{"formula": "cassiterite (stannic oxide)", "case": "gallium replacing tin (GaSn), charge -1, atom: Sn with 6 O at 2.05 to 2.09 Å, 3.1 Å from the defect", "xc": "PBEsol ΔSCF on r2SCAN geometries", "remark": "such values missed their lab check, which had only other elements", "Sn 3d XPS chemical shift relative to the defect-free host [eV]": -0.42}